Relaxed structures from a DFT study of the aqueous cleavage of the Si-C bond of Si(OSiH3)(OH)2-CH3 (a cluster model of a low-k organosilicate) by water (helped by NH3); 3 further explicit waters

They can include metastable forms and fragments. Learned potentials proposed many of the starting structures.

The reactants' complex (1 C, 19 H, 1 N, 7 O and 2 Si atoms, singlet), relaxed in B3LYP-D4 in a continuum of water:
30
pbc="F F F"
O 0.382 -1.729 -0.628
Si -0.816 -0.562 -0.582
O -0.206 0.878 -0.218
O -1.801 -1.113 0.636
Si -2.303 -0.715 2.147
C -1.774 -0.584 -2.169
O 1.659 -1.978 1.808
N 1.508 0.887 1.823
O -1.791 2.945 0.306
O 2.457 -0.936 -2.215
O 1.791 1.672 -1.755
H 1.138 -1.523 -1.236
H 0.989 1.428 -1.198
H -1.147 -0.389 3.021
H -3.034 -1.872 2.714
H -3.209 0.461 2.103
H -2.599 0.146 -2.137
H -2.202 -1.58 -2.366
H -1.119 -0.319 -3.015
H 2.52 -2.401 1.675
H 1.225 -1.991 0.92
H 2.371 1.388 1.591
H 0.804 0.952 1.009
H 1.108 1.286 2.678
H 1.717 -0.123 1.971
H -2.519 2.593 0.839
H 2.287 0.04 -2.156
H 2.34 -1.159 -3.151
H 1.438 2.147 -2.521
H -1.214 2.151 0.109

The products' complex (1 C, 19 H, 1 N, 7 O and 2 Si atoms, singlet), relaxed in B3LYP-D4 in a continuum of water:
30
pbc="F F F"
O 0.266 2.109 -0.893
Si 0.451 0.528 -1.307
O 1.505 0.409 -2.586
O -1.045 0.093 -1.837
Si -2.06 -1.18 -2.032
C -2.807 0.95 1.078
O 1 -0.414 -0.146
N -0.382 -1.454 1.824
O 2.395 3.077 0.529
O 2.961 0.536 1.362
O 1.658 -2.93 -0.809
H 1.016 2.522 -0.397
H 1.336 0.982 -3.348
H -3.436 -0.66 -2.204
H -2.014 -2.073 -0.847
H -1.679 -1.961 -3.236
H -3.203 1.481 0.201
H -3.332 1.288 1.983
H -2.959 -0.131 0.949
H -1.733 1.159 1.174
H 2.224 0.135 0.81
H 0.168 -0.995 1.004
H -0.597 -0.756 2.543
H 0.173 -2.206 2.246
H 2.128 3.639 1.272
H 2.663 2.214 0.937
H -1.263 -1.847 1.474
H 2.719 0.351 2.282
H 2.399 -2.885 -1.431
H 1.447 -1.98 -0.595

An intermediate (1 C, 19 H, 1 N, 7 O and 2 Si atoms, singlet), relaxed in B3LYP-D4 in a continuum of water:
30
pbc="F F F"
O -2.056 -1.801 1.167
Si -1.025 -0.694 0.398
O -2.419 0.183 -0.353
O 0.378 -1.716 0.97
Si 0.439 -3.094 1.838
C -0.441 0.826 1.343
O 2.59 1.949 -0.587
N 0.466 1.406 -2.384
O -1.998 2.537 -1.574
O 2.756 -0.585 0.401
O -0.484 -0.957 -1.202
H 1.266 1.703 -1.779
H -3.049 0.493 0.313
H -0.23 -4.243 1.17
H -0.143 -2.954 3.201
H 1.874 -3.457 2.008
H 0.352 0.618 2.075
H -1.287 1.298 1.87
H -0.059 1.577 0.631
H 2.286 2.536 0.121
H 2.645 1.051 -0.168
H 0.168 0.45 -2.085
H -0.357 2.026 -2.231
H 0.741 1.41 -3.37
H -2.994 -1.664 0.974
H -2.184 1.655 -1.137
H -2.682 2.634 -2.253
H 3.287 -0.64 1.209
H 0.279 -1.552 -1.205
H 1.881 -0.997 0.637
